Computed values

With r2SCAN ΔSCF on r2SCAN+rVV10 geometries, we obtain for a surface Mo atom (bonded to 10 Mo, and to O of the adsorbate; 0.1 Å above the adsorbate-free surface's top heavy atom; one of 2 alike) beside intact adsorbed tBuOH on pristine Mo(110) (coverage 0.89 per nm²) (remark: its lab check passed, but had no case like this) a core-level Mo 3d5/2 binding energy (from the Fermi level, calibrated to one measured line) of 227.79 eV, a core-level Mo 3d5/2 binding-energy shift (relative to the substrate's own line) of -0.10 eV, an initial-state part of the Mo 3d5/2 shift (relative to the substrate's own line) of 0.04 eV and a final-state (screening) part of the Mo 3d5/2 shift (relative to the substrate's own line) of -0.14 eV.